First-principles data

## (10-12) Hf5Si3B surface [P63/mcm]
r²SCAN results
E_surf: 2.15 J m-2

## TiTa3Pt8 [Amm2], (100) surface
r²SCAN results
E_surf: 1.88 J m-2

## NaInGeO4 [Pnma]
r²SCAN results
hole self-trapping energy: 0.68 eV
single-particle level of the hole polaron measured from the VBM: 1.80 eV

## TiTaC2 [R-3m], H interstitial
r²SCAN results
Δμ_tot of the cell upon incorporation of a single H atom: 0.00 μB

## ordered Hf0.5Zr0.5O2 [P2/c]
r²SCAN results
shear modulus μ: 45 GPa
Young's modulus: 125 GPa

## KTiRu2O6 [Cmcm]
r²SCAN results
remark: the magnetic order is undecided
magnetic moment per atom: 0.10 μ_B/atom

## CsVN2 [Fd-3m]
r2SCAN+rVV10 results
shear modulus μ: 51 GPa
Young's modulus: 133 GPa

## Hf2TaNbC4 [R-3m]
PBEsol results
crystallographic density Dx: 12.21 g cm⁻³
energy above the lowest-energy combination of other phases: 1 meV per atom
N(EF): 0.29 per eV per atom

## CsY3Zr5N9 [P3m1]
r²SCAN results
crystallographic density Dx: 6.47 g cm⁻³
energy above the lowest-energy combination of other phases: 44 meV per atom
crystal binding energy relative to isolated atoms: 6.48 eV atom⁻¹
N(EF): 0.18 per eV per atom

## Mg2In12Sn10PTe23 [Imm2], (103) surface
r²SCAN results
remark: on the MgIn9Sn2PTe11 side of (103), O next to Mg, H to P
energy barrier for H2O dissociation from the molecularly adsorbed state (r²SCAN): 0.52 eV
ETS for H2O dissociation in r2SCAN: -0.28 eV

## Ni2SiP3 [P21]
r²SCAN results
volume per atom: 13.7 A^3/atom

## SrMgTe2 [P3m1]
r2SCAN+rVV10 results
magnetic moment per atom: 0.00 μ_B/atom